DFT results

Formula & Functional & Remark & log10 k_eff (s⁻¹) per molecule at 100 Pa co-reactant pressure and 200 °C & log10 k_eff (s⁻¹) per molecule at 100 Pa co-reactant pressure and 300 °C & log10 k_eff (s⁻¹) per molecule at 100 Pa co-reactant pressure and 400 °C \\
\hline
the gas-phase reaction BF3 + H2S → BF2(SH) + HF & transition-state theory on ωB97M(2)//PBE0-D3(BJ) & not checked against measurements; the barrier from the reactants' complex may be much higher & -11.4 & -8.8 & -7.0 \\